Al3InP3Sb(11-20) slab (space group R3m), t_film = 10.1 Å by DFT-HSE06 -> theoretical band gap 1.1 eV
HfMoZnZr (space group F-43m), neutral Hf-site vacancy (VHf), 32-atom simulation cell by DFT-PBEsol -> density of states within about 0.4 eV of the Fermi level 0.847 states/eV per atom
strontium metatantalate(11-20) slab (space group P-31m), t_film = 5.3 Å by r²SCAN+D3(BJ)-ATM -> ionization potential 6.9 eV
Pd3CuGa2 (space group P4/mmm), (110) surface, 8.9 Å film by DFT-PBEsol -> work function 4.9 eV
BaPt4Si4(100) slab (space group I4/m), t_film = 16.9 Å by DFT-r2SCAN -> mean distance to the nearest neighbour 2.478 Å, distance between the film's outermost nuclei 15.49 Å, shortest distance between two atoms 2.320 Å
Mg2TaN3 (space group C2/c), (110) surface, 9.9 Å film by BLYP -> ionization potential 4.2 eV
CdHgTe5Zn3(010) slab (space group Cm), t_film = 8.8 Å by PET-OMAD-S (machine-learned potential) -> surface energy 0.3 J/m²
MgSnGe2O6 (space group C2/c), (001) surface, 10.7 Å film by r²SCAN+rVV10 -> electron affinity 3.2 eV
AlCoU (space group P-62m) by DFT-r2SCAN (remark: doubtful) -> density of states within about 0.2 eV of the Fermi level 0.802 states/eV per atom, spin polarisation near the Fermi level 16.59 %, largest spin moment on one atom 1.630 μB
cadmium telluride (space group C2) by HSE03 -> theoretical band gap 0.8 eV [expt.: CdTe (phase not stated): band gap = 1.5 eV (unstressed)]
Al2CaCu2(100) slab (space group P4/nmm), t_film = 8.3 Å by DFT (LDA) (remark: doubtful) -> density of states within about 0.2 eV of the Fermi level 0.544 states/eV per atom
Mg2ScZn(100) slab (space group I4/mmm), t_film = 4.5 Å by SOGGA -> theoretical band gap 0.0 eV